Computed values

Rb3PmTb2Se6 (C2/m) by r²SCAN+rVV10 -> electron effective mass 0.52 m0
CsRbGa2H8 (R-3m) by r²SCAN -> electron effective mass 0.61 m0
BaCu2SnSeS3 (P1) by r²SCAN+rVV10 -> electron effective mass 0.31 m0
La6FeGe2S14 (P3) by r²SCAN -> electron effective mass 6.90 m0
NaHfO(PO4) (C2/c) by r²SCAN -> electron effective mass 1.30 m0
Rb2ScPuSe4 (P2/m) by r²SCAN+rVV10 -> electron effective mass 14.00 m0
RbCu2I3 (Cmcm) by r²SCAN+rVV10 -> electron effective mass 0.28 m0
Tl2NiCrF6 (I4/mmm) by r²SCAN+U -> electron effective mass 0.66 m0